DFT results

Compound & Symmetry & Functional & θ$_{D}$ from the mean sound velocity [K] \\
\hline
HfNb$_{3}$O$_{6}$ & R$\bar{3}$, no. 148 & PBEsol & 438.8 \\